{"formula": "Al₆PAs₄Sb", "sg": "Pm", "case": "substitutional selenium impurity at the antimony site, 1 in 4", "xc": "MACE-MPA-0 (machine-learned potential)", "substitution energy [eV]": -1.2}
{"formula": "lanthanum aluminum nitride (La₉Al₃N₂)", "sg": "P3̄m1", "case": "substitutional cadmium impurity at the aluminum site (site 2 of 2), 1 in 6", "xc": "rev-vdW-DF2", "remark": "doubtful: it includes the strain energy of another functional's geometry", "substitution energy [eV]": 0.2}